Relaxed structures from a DFT study of the reaction SiH3CH3* → CH3* + SiH3* on Si-terminated Mo3Si(110) precovered with 5.9 I per nm²

They can include metastable forms and reference structures, such as a clean host or a free molecule. Learned potentials proposed many of the starting structures, and made any amorphous part.

A slab (I8Mo48Si24), relaxed in rev-vdW-DF2 with the first 32 atoms held:
80
Lattice="11.9807 0 0 -3.9936 11.2955 0 0 0 22.5" pbc="T T F"
Si 5.99 0 6
Si 9.984 1.412 6
Si 1.997 2.824 6
Si 5.99 4.236 6
Si -1.997 5.648 6
Si 1.997 7.06 6
Si 5.99 8.472 6
Si -1.997 9.884 6
Mo 0.499 0.706 6.865
Mo 3.494 0.706 6.865
Mo -0.499 3.53 6.865
Mo 8.486 3.53 6.865
Mo 4.493 6.354 6.865
Mo 7.488 6.354 6.865
Mo 0.499 9.178 6.865
Mo 3.494 9.178 6.865
Mo 7.987 0.706 7.729
Mo 5.99 2.118 7.729
Mo 3.994 3.53 7.729
Mo 1.997 4.942 7.729
Mo 0 6.354 7.729
Mo -1.997 7.766 7.729
Mo 7.987 9.178 7.729
Mo 5.99 10.589 7.729
Mo 1.498 2.118 8.594
Mo 10.483 2.118 8.594
Mo 6.489 4.942 8.594
Mo 9.485 4.942 8.594
Mo 2.496 7.766 8.594
Mo 5.491 7.766 8.594
Mo -1.498 10.589 8.594
Mo 1.498 10.589 8.594
Si -0.005 0.01 9.435
Si 3.988 1.416 9.438
Si 0.005 4.227 9.448
Si 3.997 5.642 9.421
Si 7.995 7.059 9.434
Si 0.008 8.477 9.433
Si 4 9.883 9.434
Si 7.985 2.806 9.468
Mo 9.435 0.635 10.33
Mo 5.452 3.439 10.315
Mo 2.539 3.629 10.339
Mo 1.452 6.24 10.317
Mo -1.422 6.418 10.317
Mo -2.568 9.109 10.303
Mo 6.554 9.267 10.321
Mo 6.533 0.766 10.351
Mo 1.992 0.702 11.096
Mo 9.994 3.552 11.15
Mo 7.988 4.937 11.121
Mo 5.999 6.353 11.111
Mo 3.986 7.754 11.098
Mo 1.993 9.177 11.127
Mo 0.001 10.591 11.14
Mo 0.006 2.139 11.171
Mo -0.428 7.876 12.033
Mo 4.428 1.937 12.079
Mo 3.618 5.154 12.095
Mo 8.384 7.626 12.096
Mo 4.359 10.434 12.073
Mo 7.604 10.782 12.135
Mo 7.541 2.222 12.169
Mo 0.384 4.818 12.297
Si 9.963 1.362 12.715
Si 2.01 2.872 12.685
Si 5.995 4.163 12.703
Si -1.975 5.679 12.716
Si 1.93 7.01 12.666
Si 6.05 8.477 12.668
Si -2.011 9.832 12.684
Si 2.012 11.293 12.864
I 3.289 1.914 14.703
I 4.779 9.365 14.747
I 4.756 5.308 14.765
I 8.761 6.645 14.829
I -3.499 10.659 14.84
I 8.682 2.219 14.873
I 0.334 4.662 15.077
I 1.425 10.456 15.297
